[PBEsol+DMFT] Ta3Ru [Fm-3m], (110) surface, 4.5 Å film: calculated bandgap = 0.00 eV
[DFT-PBEsol] pyrite-type iridium(IV) oxide, point defect As_O, 1 of 16 replaced: substitution energy E_sub = 3.59 eV